Computed values

Within r²SCAN on HSE06 geometries, N on O's site next to N on O's site in alpha-Al2O3 (R-3c) (charge +1, spin 1/2, about C1 symmetry, nucleus: Al with 4 O at 1.76 to 2.22 Å and 2 N at 1.86 to 2.05 Å, 2.05 Å from the atom with the most spin) (remark: the isotropic part lacks core polarization) is found to have an a_iso(²⁷Al) of -16.2 MHz and a ²⁷Al dipolar hyperfine coupling b (A_∥ = a_iso + 2b) of 3.60 MHz.